compound; space group; system; functional; remark; result
Rh2CaGe2; I4/mmm; hole carriers; r²SCAN + SOC; The undoped crystal's own electrons and holes change the coefficient by 10 μV/K or more up to 10²¹ per cm³ at 300 K, up to 10²¹ at 600 K and up to 10²¹ at 900 K, and the second set's often at heavier doping and lower temperature too. Those values hang on the overlap, and on giving electrons and holes the same relaxation time. HSE06 gives these bands no gap; "900 K Seebeck coefficient when doped to 1e+18 carriers per cubic centimeter 1 μV/K; 900 K Seebeck coefficient when doped to 1e+19 carriers per cubic centimeter 1 μV/K; 900 K Seebeck coefficient when doped to 1e+20 carriers per cubic centimeter 1 μV/K; 900 K Seebeck coefficient when doped to 1e+21 carriers per cubic centimeter 1 μV/K"
ordered Ga0.125Al0.875N; Cm; -; r2SCAN; -; "maximum thickness-shear-mode (TSM) coupling coefficient k² 5.3 %; maximum effective transverse piezoelectric coefficient e_31,f 0.93 C/m2; energy-harvesting figure of merit FOM_max 10.0 GPa"
La4Ga6O15; Ima2; at 300 K; r2SCAN; -; "phonon frequency below which 50% of the heat is carried for a grain size of 100 nm 56 1/cm; phonon frequency below which 90% of the heat is carried for a grain size of 100 nm 299 1/cm"
PMCA copper zinc tin sulphide; -; hole carriers; HSE06 + SOC; -; "peak τ-scaled power factor σS²/τ at 300 K 15 ×10¹⁰ W/(m K² s); peak τ-scaled power factor σS²/τ at 600 K 45 ×10¹⁰ W/(m K² s); peak τ-scaled power factor σS²/τ at 900 K 79 ×10¹⁰ W/(m K² s)"
Fe3Al2Si3; P-1; at 600 K; r2SCAN; -; "cubic anharmonic force as a percentage of the harmonic force at classical thermal displacements 16; percent 4-phonon contribution to τ⁻¹ of heat-carrying phonons 7; percent of lattice heat conduction due to interband phonon tunneling 11"
Bi2SrBa2; Cmc21; -; r²SCAN+rVV10; -; "Ba-projected ⟨ω_ph⟩ 68 1/cm; Sr-projected ⟨ω_ph⟩ 111 1/cm; Bi-projected ⟨ω_ph⟩ 62 1/cm"
HgPd5As; P4/mmm; -; r2SCAN; -; phonon energy ħω below which 50% of the resistivity ρ(77 K) arises 11 meV
SrAlGeH; P3m1; -; r2SCAN; -; constant-volume specific heat capacity at 298 K 0.396 J/(g K)